crystal & symmetry & theory & remark & formation energy [eV/atom] \\
\hline
BaSrNb$_2$O$_6$ & P4/mmm, #123 & GGA-PBE & doubtful: it includes the strain energy of another functional's geometry & -2.79 \\
Zn$_8$S$_5$Se$_3$ & P3m1, #156 & MACE-MPA-0 (machine-learned potential) & - & -0.77 \\
Li$_2$CuVS$_4$ & P$\bar{4}$2m, #111 & LAK & - & -1.16 \\
Ru$_2$P & Pnma, #62 & GGA-PBEsol & - & -0.45 \\